Computed values

At the r²SCAN level, SrCuSbOSe₂ (space group P2₁/m) shows an electron DOS mass m_de of 1.3 m_e, a N_C (300 K) of 3.6e+19 cm⁻³, an energy separation to the next conduction band of 0.30 eV, a hole effective mass of 2.5 m_e, a m*_DOS,h of 4.2 m_e and an effective density of states for holes at T = 300 K of 2.1e+20 cm⁻³.
According to r²SCAN, sodium thioantimonate (Na₃SbS₄) (space group I-43m) has an electric field gradient (EFG) V_zz at sodium nuclei of -0.72 ×10²¹ V/m², a η of the EFG at Na of 0.00, an abs(C_Q) for Na of 1.81 MHz, a highest-frequency Na NQR line of 0.904 MHz, an electric field gradient (EFG) V_zz at antimony nuclei of 0.00 ×10²¹ V/m² and an electric field gradient (EFG) V_zz at sulfur nuclei of 19.3 ×10²¹ V/m².
According to r2SCAN shifted to the HSE06 gap, sodium hexanitroiridate(III) (Na₃Ir(NO₂)₆) (space group R-3m) has an ordinary refractive index at 589 nm of 1.76 and an index of refraction along c at a wavelength of 589 nm of 2.01.
At the r2SCAN+rVV10 level, LiAg₂VSe₄ (space group I-42m) shows an electron DOS mass m_de of 0.59 m_e, a N_C (300 K) of 1.1e+19 cm⁻³, an energy separation to the next conduction band of 0.55 eV, a hole effective mass of 1.5 m_e, a m*_DOS,h of 3.5 m_e and an effective density of states for holes at T = 300 K of 1.6e+20 cm⁻³.